adsorbed HCOO on Ru(0001) with preadsorbed O at 11.8 atoms/nm², cell cross-section 1.02 nm^2 / rev-vdW-DF2 / smallest bond length between O of the adsorbate and Ru of the surface 2.09 Å / longest oxygen-carbon bond length in the adsorbate 1.27 Å / adsorbate C–H bond length 1.10 Å